First-principles data

With r2SCAN, we obtain for a substitutional Mn impurity at the Ti site (MnTi) in anti-CdI2-type Ti2O (space group P-3m1, no. 164) (substitution level 1/18) a lattice parameter a of 2.947 Å, a lattice parameter c of 4.827 Å, a mean dopant–neighbour distance over the 3 closest atoms of 2.324 Å and a change in average atomic volume of -0.013 %.